DFT results

Calculations on the 36 Ga atoms in amorphous In-Ga-Zn oxide (In:Ga:Zn = 2:3:1) (defect-free, quenched sample 5) with r2SCAN with semicore states (remark: such values missed their lab check; a learned potential made the glass) yield an average magnitude of the ⁷¹Ga quadrupole coupling constant C_Q over all Ga atoms of 16.1 MHz, a ⁷¹Ga QCC C_Q (mean magnitude over the 23 atoms with oxygen coordination number 4) of 15.9 MHz and a ⁷¹Ga QCC C_Q (mean magnitude over the 13 atoms with oxygen coordination number 5) of 16.3 MHz.